First-principles data

GdTc3O12 (R3c, No. 161) by r2SCAN => Gd 5d orbital occupancy per atom 1.0, occupied Gd 5d band center relative to the valence band maximum -2.51 eV, Gd 4f orbital occupancy per atom 7.1, occupied Gd 4f band center relative to the valence band maximum -1.89 eV, Tc 4d orbital occupancy per atom 4.2, occupied Tc 4d band center relative to the valence band maximum -3.95 eV
FeSnOS (P4/nmm) by r2SCAN => O 2p orbital occupancy per atom 5.2, mean energy of the filled oxygen 2p states measured from the Fermi level -5.40 eV, S 3p orbital occupancy per atom 4.6, mean energy of the filled sulfur 3p states measured from the Fermi level -4.15 eV
Na3YPa2Te6 (C2/m, No. 12) by r²SCAN+rVV10 => Te 5p orbital occupancy per atom 4.6, mean energy of the filled tellurium 5p states measured from the Fermi level -3.33 eV
YbPt2Si2 (I4/mmm, No. 139) by r2SCAN => Si 3p orbital occupancy per atom 2.9, mean energy of the filled silicon 3p states measured from the Fermi level -4.45 eV
Sc10Sn3Sb3 (P-62m) by r2SCAN => Sc 3d orbital occupancy per atom 1.9, mean energy of the filled scandium 3d states measured from the Fermi level -1.60 eV, Sn 5s orbital occupancy per atom 1.4, mean energy of the filled tin 5s states measured from the Fermi level -7.84 eV, Sn 5p orbital occupancy per atom 3.4, mean energy of the filled tin 5p states measured from the Fermi level -2.48 eV
AgZrO(AsO4) (C2/c, No. 15) by r2SCAN => As 4p orbital occupancy per atom 1.2, occupied As 4p band center relative to the valence band maximum -6.02 eV, O 2p orbital occupancy per atom 5.0, occupied O 2p band center relative to the valence band maximum -3.43 eV
C10H14Cl4CoN4 (C2/c, No. 15) by r²SCAN+rVV10 => H 1s orbital occupancy per atom 0.5, occupied H 1s band center relative to the valence band maximum -6.99 eV, Cl 3p orbital occupancy per atom 5.6, occupied Cl 3p band center relative to the valence band maximum -2.61 eV
Ba2Ag3In5 (P-4m2, No. 115) by r2SCAN => In 5p orbital occupancy per atom 2.4, mean energy of the filled indium 5p states measured from the Fermi level -2.47 eV
UPd2Al3 (P6/mmm, No. 191) by r2SCAN => U 6d orbital occupancy per atom 2.7, mean energy of the filled uranium 6d states measured from the Fermi level -2.49 eV, U 5f orbital occupancy per atom 2.9, mean energy of the filled uranium 5f states measured from the Fermi level -0.57 eV, Pd 4d orbital occupancy per atom 9.2, mean energy of the filled palladium 4d states measured from the Fermi level -3.88 eV
Y3PuS6 (P2_1/m, No. 11) by r2SCAN => Y 4d orbital occupancy per atom 1.7, Pu 6d orbital occupancy per atom 2.0, Pu 5f orbital occupancy per atom 5.3, occupied Pu 5f band center relative to the valence band maximum -0.84 eV, S 3p orbital occupancy per atom 4.7, occupied S 3p band center relative to the valence band maximum -2.71 eV
Rb4FeTeCl12 (P4/mmm) by r²SCAN+U+rVV10 => Rb 4p orbital occupancy per atom 6.0, mean energy of the filled rubidium 4p states measured from the Fermi level -9.02 eV, Fe 3d orbital occupancy per atom 5.8, mean energy of the filled iron 3d states measured from the Fermi level -5.75 eV, Te 5s orbital occupancy per atom 1.8, mean energy of the filled tellurium 5s states measured from the Fermi level -11.66 eV
TaNb12Rh3 (Pmmm, No. 47) by r2SCAN => Ta 5d orbital occupancy per atom 3.9, mean energy of the filled tantalum 5d states measured from the Fermi level -1.91 eV, Nb 4d orbital occupancy per atom 4.2, mean energy of the filled niobium 4d states measured from the Fermi level -2.12 eV, Rh 4d orbital occupancy per atom 8.1, mean energy of the filled rhodium 4d states measured from the Fermi level -3.14 eV